Q: What does r2SCAN meta-GGA give for neutral selenium on the sulfur site (site 7 of 7) in monoclinic WMo3S7Se (Cm) (pure-element reservoirs, 24-atom supercell) (remark: doubtful: it includes the strain energy of another functional's geometry)?
A: The E_f is 0.47 eV.